At the PET-MAD-S 1.6 (machine-learned potential) level, Nb2CSi (#59) shows a volume of 14.0 Å³ per atom.